Simulation summary

Q: What does r2SCAN meta-GGA give for a 2D sheet of ZrTiSnSe6 (biaxially strained in plane by +1.2%)?
A: The CBM depth below vacuum is 5.52 eV.

Q: What does HSE06 hybrid DFT give for a 2D sheet of BiSbSe3 (remark: doubtful)?
A: The CBM depth below vacuum is 4.88 eV.

Q: What does PBE+D3(BJ) give for a sheet of InGaS2 (+3% uniaxial strain in its plane, at right angles to a shortest lattice vector) (remark: doubtful)?
A: The CBM depth below vacuum is 4.37 eV.

Q: What does DFT-LDA give for a 2D sheet of SnSSe (fixed TiSSe cell) (remark: doubtful)?
A: The CBM depth below vacuum is 4.84 eV.